{"formula": "orthorhombic Cl2 O2 W1", "sg": "Pmc2_1, No. 26", "case": "-2% strain applied along the [100] axis", "xc": "r2SCAN+rVV10", "remark": "doubtful", "CBM effective mass [m₀]": 0.67}